DFT results

Calculations on Ba2In7Ge in No. 115 with r2SCAN yield a shear modulus of 17 GPa and a Young's modulus of 45 GPa.
Calculations on a He_i center in AuTaS2 in No. 187 with r2SCAN yield a binding energy of one added He atom of -1.13 eV, a volume that one added He atom takes up of 5.5 Å³ and a change of the cell's net moment with one He atom added of 0.00 μB.
With HSE06, we obtain for CuSbS in No. 62 a formation energy of -0.23 eV/atom.
Calculations on Fe5Co6Al in No. 71 with r2SCAN yield a bulk modulus of 201 GPa.
With r²SCAN+rVV10, we obtain for the (11-20) facet of ordered Mg0.2Zn0.8Te in No. 156 an ionization potential of 5.58 eV.
With r²SCAN+rVV10, we obtain for Th2Pd in No. 140 a magnetic moment of 0.00 μB/atom.
Calculations on LiCu2SbS4 in I-42m with r2SCAN yield an energy of the cheapest swap of two unlike atoms of 0.04 eV.
Calculations on Ba3Ca4Sn4 in Immm with r²SCAN+rVV10 yield a theoretical least direct gap of 0.34 eV and a theoretical band gap with spin-orbit coupling of 0.22 eV.
Calculations on diopside-type CaMgGe2O6 with r2SCAN yield a formation energy of -2.46 eV/atom.
Calculations on LiBiS2 in R-3m (no spin) with r2SCAN yield a theoretical least direct gap of 1.76 eV.
With r2SCAN, we obtain for ordered Hf0.8Zr0.2N in No. 87 (remark: 100% if the elements aren't told apart) a share of the equilibrium shape on its main form of face of 67 %.
With r2SCAN, we obtain for the (111) facet of Zr4Ir2N in No. 227 (remark: on the Zr3N side of (111), O next to Zr, H to N) an energy of H2O's fragments side by side in r2SCAN of -2.18 eV.